| Crystal | Case | Functional | Remark | Nuclear quadrupole coupling constant C_Q of ⁶⁷Zn [MHz] |
|---|---|---|---|---|
| low-density a-InGaZnO₄ model with ρ = 5.24 g·cm⁻³ | Zn atom (bonded to 5 O; to 4 O without the defect; 2.65 Å from the defect) at interstitial H (charge -1; as a hydroxyl; nearest metals Zn at 2.7 Å, In at 2.7 Å, Ga at 3.0 Å, Ga at 3.1 Å and In at 3.2 Å) | LAK on r²SCAN geometries | such values missed their lab check; a learned potential made the glass; metals trap two of the electrons, and in HSE06 such forms are almost never as stable as charge +1; includes a lasting rearrangement of the glass | 27.1 |